Simulation summary

With r²SCAN+rVV10, we obtain for the (100) surface plane of ZrCoPt<sub>2</sub> in I4/mmm (7.8 Å thick layer) a vacuum work function of 4.38 eV.
Calculations on the (001) surface plane of FeNb<sub>2</sub>O<sub>6</sub> in C2/m (6.0 Å thick layer) with DFT-HSE06 yield an electron affinity of 2.03 eV.
With DFT-PBEsol, we obtain for the (10-10) surface plane of Pb<sub>2</sub>Sn<sub>2</sub>SeTe<sub>3</sub> in R-3m (3.8 Å thick layer) an average nearest-neighbor distance of 2.890 Å, a film thickness measured between the outermost atomic centers of 2.919 Å and a minimum atomic pair distance r<sub>min</sub> of 2.653 Å.
With DFT-r2SCAN, we obtain for As substituting for In in zinc-blende InP in F-43m (1 in 16) a lattice constant a of 5.906 Å, a ⟨d⟩ from the doped site to its 4 NNs of 2.549 Å and an atomic volume change ΔΩ/Ω<sub>0</sub> of 0.115 %.